Within a mean-field microkinetic model on RPBE//rev-vdW-DF2 (worse than guessing on published processes), the Ti(N(CH3)2)4/SiH2Cl2 thermal ALD process for TiSi2 on Si-terminated TiSi2(111) (C54 phase) (doses: 10 Pa for 2 s then 100 Pa for 10 s, with 5 s purges) (remark: this model missed its lab check; growth from the precursor alone may be false; the model has no sink for the precursor's carbon, so any that stays limits growth; saturation is unsure, as dense layers rebuild the surface; no growth of TiSi2; that may be false, as this functional puts deposition too far uphill) is found to have a net growth per cycle (GPC) of Si at 100 °C of 0.00 atoms/nm², a net growth per cycle (GPC) of Ti at 100 °C of 0.00 atoms/nm², a net growth per cycle (GPC) of Si at 300 °C of 0.00 atoms/nm², a net growth per cycle (GPC) of Ti at 300 °C of 0.00 atoms/nm², a net growth per cycle (GPC) of Si at 400 °C of 0.00 atoms/nm² and a net growth per cycle (GPC) of Ti at 400 °C of 0.00 atoms/nm².